Computed values

Cl diffusion along the Σ11 (113)[1-10] symmetric tilt grain boundary in bcc Mo by RPBE (remark: the same calculation in r2SCAN missed its lab check) => Q ∥ [1-10] (incl. any defect formation) 0.87 eV, Q ∥ [33-2] (incl. any defect formation) 3.36 eV, activation energy in the easiest direction minus the bulk value -2.12 eV, Qgb − Qv + E_seg (minimum over directions, E_seg < 0 for segregation) -4.33 eV
Ni diffusion along the (11-24)[1-100] symmetric tilt grain boundary in hcp Ru by PBEsol (remark: the same calculation in r2SCAN missed its lab check) => Q ∥ [1-100] (incl. any defect formation) 2.58 eV, Q ∥ [22-4-3] (incl. any defect formation) 2.25 eV, activation energy in the easiest direction minus the bulk value -2.86 eV, Qgb − Qv + E_seg (minimum over directions, E_seg < 0 for segregation) -3.28 eV